Computed values

* LaPo (space group Fm-3m), neutral Po self-interstitial (Po_{i}), 32-atom supercell, Po-rich conditions: PET-MAD-S 1.6 (machine-learned potential) formation energy 1.4 eV
* calcium nickel phosphide (Ca2Ni3P4) (space group P-4m2), neutral vacancy on the P sublattice (V_{P}) (3-fold site), 36-atom simulation cell, with respect to the elemental phases: r²SCAN formation energy 2.0 eV
* intermetallic Sc9HfAl2 (space group P4/mmm), neutral antisite Sc on the Al sublattice (Sc_{Al}), 24-atom simulation cell, with respect to the elemental phases: PBEsol formation energy 1.6 eV
* ordered Zr0.25Ti0.75Pd3 (space group P4/mmm), neutral vacancy on the Pd sublattice (V_{Pd}) (site 4 of 5), 32-atom simulation cell, with respect to the elemental phases: PBEsol formation energy 2.3 eV
* LaAl3Si (space group I4mm), neutral La vacancy, 25-atom cell, from the pure elements: PBEsol formation energy 3.4 eV
* ordered Sn0.4375Ge0.5625 (space group P3m1), neutral vacancy on the Ge sublattice (V_{Ge}) (site 3 of 9), 48-atom supercell, Ge-rich conditions: LDA (remark: doubtful: it includes the strain energy of another functional's geometry) formation energy 1.9 eV
* ordered InAs0.25Sb0.75 (space group Pmm2), neutral H interstitial defect (H_{i}), 32-atom simulation cell, with respect to the elemental phases: r²SCAN formation energy 1.5 eV
* ZnBiInS4 (space group Imma), neutral S vacancy (next to 1 Bi, 2 In and 1 Zn), 28-atom cell, from the pure elements: LDA (remark: doubtful: it includes the strain energy of another functional's geometry) formation energy 1.9 eV
* intermetallic SrPd3Au2 (space group P6/mmm), neutral antisite Sr on the Au sublattice (Sr_{Au}), 36-atom simulation cell, with respect to the elemental phases: PET-OMat-S (machine-learned potential) formation energy 0.1 eV
* lead cadmium sulfide (PbCd7S8) (space group Amm2), neutral vacancy on the Cd sublattice (V_{Cd}) (site 2 of 4), 32-atom simulation cell, with respect to the elemental phases: SCAN+rVV10 (remark: doubtful: it includes the strain energy of another functional's geometry) formation energy 3.0 eV
* Ta2Sn3S2Se8 (space group P3m1), neutral vacancy on the Se sublattice (V_{Se}) (site 6 of 8), 45-atom simulation cell, with respect to the elemental phases: r²SCAN (remark: doubtful: it includes the strain energy of another functional's geometry) formation energy 1.4 eV
* sodium strontium ruthenium oxide (NaSr2RuO6) (space group P21/c), neutral antisite Sr on the Na sublattice (Sr_{Na}), 40-atom simulation cell, with respect to the elemental phases: PBEsol formation energy -2.8 eV